compound; symmetry; method; bulk elastic modulus [GPa]
Ir3Si2; P-3m1, No. 164; PET-OMat-S (machine-learned potential); 239